Q: What does r²SCAN on r²SCAN+rVV10 geometries give for an unsupported 8-cation-layer ZrO<sub>2</sub> (100) slab cleaved from the tetragonal P42/nmc phase (indexed with a = 3.6 Å, b = 3.6 Å, c = 5.2 Å, coverage of 3 HCl per 37 Å² on each surface) (remark: not checked against measurements)?
A: The surface energy (mean of both faces, relative to the crystal and free HCl at 0 K) is -0.32 J/m², the energy relative to the bulk monoclinic (P21/c) phase and free HCl at 0 K is -13.7 meV per cation and the energy of the crystal that it was cut from relative to the bulk monoclinic (P21/c) phase is 79.8 meV per cation.